[ωB97X-D3(BJ)] gaseous GaFBr⁺, singlet, cation of: bromofluorogallium: ZPVE = 0.091 eV